Calculated properties

crystal & case & theory & remark & result \\
\hline
rhombohedral CuAlO₂(011̄2)/L-Mg₂NF(001) interface & - & r2SCAN+rVV10 & - & work of separation 1.51 J/m²; shortest distance across 1.95 Å; interface dipole 1.09 eV \\
amorphous La₀.₉Ti₀.₁O₁.₅₅/GaN heterojunction & - & r2SCAN with hybrid band edges & a learned potential made the glass; this method failed a lab check: barrier for electrons & electron barrier 1.851 eV \\
cubic NaF(100)/cubic ScAuSn(100) junction & - & r2SCAN+rVV10 with HSE06 band edges & - & valence offset (film less substrate) -7.52 eV; conduction offset (film less substrate) 1.16 eV \\
TiC on top of c-BN(001) & - & r2SCAN with HSE06 band edges & this method failed its lab check & electron barrier 2.02 eV; hole barrier 3.76 eV \\
Fm-3m MgO(100) on R-3m Ba2PCl(10-14) & - & r2SCAN+rVV10 & - & work of separation 0.45 J/m²; shortest distance across 2.82 Å; interface dipole 0.02 eV \\
Sr5Si3 on SiGe(001) & - & DFT-r2SCAN & - & interface energy -0.19 J/m² \\
amorphous La₀.₉Hf₀.₁O₁.₅₅/InAlAs₂ heterojunction & - & dielectric-dependent PBE0 & a learned potential made the glass; this method failed its lab check & theoretical insulator gap 5.159 eV \\
Ti₃SiC₂(0001)/4H-SiC(0001) contact with B replacing Si at the interface & incorporated dose: 3.05x10^14 at/cm2 & DFT-HSE06 & a lone dopant may differ; an idealized interface; the same calculation in r2SCAN failed its lab check on Si and Ge & energy relative to the main interface site (in place of Si, in the interior of 4H-SiC) 2.04 eV; energy relative to the main interface site (in place of Si, in the third atomic layer of 4H-SiC) 1.01 eV; energy relative to the main interface site (in place of Si, in the first atomic layer of 4H-SiC) 0.00 eV; energy relative to the main interface site (in place of Si, in the interior of Ti3SiC2) 1.21 eV \\
baddeleyite-structured ZrO₂(001)/CuZn(110) interface & - & r2SCAN+rVV10 with HSE06 band edges & - & electron barrier 1.19 eV \\
hexagonal Hf₅Al₃N(0001)/cubic GeTe(111) interface & - & r2SCAN+rVV10 & this method failed a lab check: work of separation & work of separation 2.75 J/m² \\
crystalline Ta deposited on amorphous HfO₂ & - & DFT-r2SCAN & a learned potential made the glass; this method failed its lab check & effective work function 3.825 eV \\
HfRu on top of InP(110) & - & r2SCAN with HSE06 band edges & this method failed its lab check & electron barrier 0.37 eV; hole barrier 0.96 eV \\
Mo in place of Ni at the interface of NiSi0.5Ge0.5(10-1) on Si0.5Ge0.5(111) & 1.88×10¹⁴ per cm² & DFT-r2SCAN & an idealized interface; this method failed its lab check & segregation energy (from the interior of NiSi0.5Ge0.5) -0.85 eV; shift of the electron barrier (doped less clean) 0.17 eV \\
cubic SnTe(110)/cubic CdTe(110) junction & - & r2SCAN+rVV10 with HSE06 band edges & this method missed its lab check & valence offset (film less substrate) 0.84 eV; conduction offset (film less substrate) -0.19 eV \\
CaAl₂ on top of 4H-SiC(0001) & - & DFT-r2SCAN & - & interface energy 1.41 J/m² \\
I-42d SiO2(100) on Im-3m Fe(110) & - & r2SCAN+rVV10 & an idealized interface; this method failed its lab check & inverse interface capacitance with frozen ions -1.8 m²/F; added equivalent oxide thickness with frozen ions -0.6 Å \\